Q: What does r2SCAN+rVV10 give for the removal of one surface atom as AuCl3(g) on gold (100) surface, bare before adsorption, with 8.9 × 10¹⁴ Cl atoms/cm² adsorbed (1.34 nm² supercell) (remark: not checked against measurements; a rebuilt layer, which a real surface needn't reach; an upper bound)?
A: The lowest removal energy found among the sites, with any ligands supplied by the surface is 2.10 eV.

Q: What does PBEsol on HSE06 geometries give for Au on Si's site next to Bi on Si's site in diamond cubic Si (space group Fd-3m) (charge -1, spin 1/2, about C1 symmetry, nucleus: Si with 3 Si at 2.32 to 2.36 Å and 1 Au at 2.37 Å, 3.91 Å from the atom with the most spin) (remark: the isotropic part lacks core polarization)?
A: The ²⁹Si a_iso is -54.7 MHz and the ²⁹Si anisotropic hyperfine parameter b (with A∥ = a + 2b) is -15.4 MHz.

Task: estimate the r2SCAN on HSE06 geometries result for a complex of an As atom occupying a Si lattice site and a Cl atom occupying a C lattice site (As_Si–Cl_C) in 4H-SiC (4H polytype, charge -1, spin 1/2, on the hexagonal site of C and the hexagonal site of Si, about C1 symmetry, nucleus: C with 4 Si at 1.88 to 1.89 Å, 4.42 Å from the atom with the most spin).
Answer: Voronoi spin population of the atom 0.014 electrons

Q: What does harmonic transition-state theory on optB88-vdW//rev-vdW-DF2 give for the surface reaction HCOOH(ad) → COOH(ad) + H(ad) on ethylbenzene-modified Mo(321) (1.2 molecules nm⁻²) (1.67 nm² cell, PhEt: ethylbenzene) (remark: the same calculation in rev-vdW-DF2 missed its lab check on clean surfaces' barriers)?
A: The log10 of the forward rate coefficient in s⁻¹ at 200 °C is 9.6, the log10 of the forward rate coefficient in s⁻¹ at 300 °C is 10.1, the log10 of the forward rate coefficient in s⁻¹ at 400 °C is 10.6 and the log10 kb (s⁻¹ per site, unit coverages) at 300 °C is 3.8.

Q: What does r2SCAN+rVV10//rev-vdW-DF2 give for adsorbed Mo atom on the Si-terminated (110) surface of Mo₃Si carrying 11.8 preadsorbed Si per nm² (supercell area of 1.35 nm²) (remark: the same calculation in rev-vdW-DF2 missed its lab check on clean surfaces; the surface itself rearranges)?
A: The formation energy referenced to solid Mo is 0.27 eV and the change in adsorption energy relative to the clean surface (positive = weaker binding) is -1.00 eV.

Task: estimate the PBEsol on r2SCAN geometries result for interstitial H (1.8 Å into the monoclinic HfO2(001) from the electrode's outer plane; nearest its centre are H at 0.0 Å, Ti at 2.0 Å and Hf at 2.1 Å) in a stack of m-HfO₂(001) between two Ti₃AlC(001) contacts (remark: atoms' shifts narrowly missed their lab check; one small model of the interface; the stack's own moments are left out).
Answer: defect-induced initial-state Al 2p CLS of a single atom at 2.8 Å from the centre of the defect -0.01 eV, defect-induced initial-state O 1s CLS of a single atom at 3.0 Å from the centre of the defect 0.02 eV, defect-induced initial-state Al 2p CLS of a single atom at 3.1 Å from the centre of the defect 0.00 eV, defect-induced initial-state Ti 2p CLS of a single atom at 3.2 Å from the centre of the defect 0.01 eV, defect-induced initial-state O 1s CLS of a single atom at 3.3 Å from the centre of the defect -0.01 eV and defect-induced initial-state O 1s CLS of a single atom at 3.5 Å from the centre of the defect 0.10 eV

Q: What does PBEsol ΔSCF on r2SCAN+rVV10 geometries give for a C atom (in C2H6Al; bonded to 3 H and Al; one of 2 alike) of reacted AlMe3 (split into C2H6Al (on O) and C2H6 (with CH3 from the slab, with no bond to the surface)) on (101) surface of α-cristobalite SiO₂ with OCH₃ at a coverage of 4.9 nm⁻² (coverage 0.61 × 10¹⁴ cm⁻²) (remark: not checked against measurements; other products may be lower)?
A: The chemical shift of the carbon 1s binding energy relative to carbon bound to 3 H and Al in vapour-phase trimethylaluminium is -1.84 eV.

Task: estimate the r2SCAN molecular dynamics result for the recoil ejection of Ti from the surface of initially bare TiN(100), then modified (N replaced by 2 O: 5.6 per nm²) (kick along the outward normal to the Ti atom, which has 1 Ti-N and 4 Ti-O bonds to the surface and is outermost, 0.71 nm² cell at 0 K, one trajectory after a recoil of 14.67 eV).
Answer: change in potential energy ΔU at t = 79.63 fs 10.65 eV, change in potential energy ΔU at t = 99.28 fs 11.63 eV and change in potential energy ΔU at t = 121.73 fs 12.46 eV